Q: What does MEAM (force field) give for TiPt7 (I4/mmm)?
A: The compression modulus is 271 GPa.

Task: estimate the rVV10 result for a free-standing 2D crystal of SiTe (silicon monotelluride) (Cmc21) (number of layers: 3).
Answer: E_vac − E_CBM 4.4 eV